Sc6Te2Se (space group P-62m)
functional: r²SCAN
ΔH_f: -1.0 eV per atom

P1 Rh1 S1 (space group P2₁3, cubic)
functional: r2SCAN+rVV10
ΔH_f: -0.9 eV per atom